{"formula": "GaP", "case": "point defect Vac(P), charge -2, spin 1/2, about C2 symmetry, nucleus: P with 4 Ga at 2.36 to 2.39 Å, 6.39 Å from the atom with the most spin, mean of 2 alike", "xc": "HSE06 hybrid DFT", "remark": "this charge is never the stable one; the isotropic part lacks core polarization", "isotropic ³¹P hyperfine coupling a [MHz]": 66.3, "axial ³¹P hyperfine coupling b (A∥ = a + 2b) [MHz]": 2.94}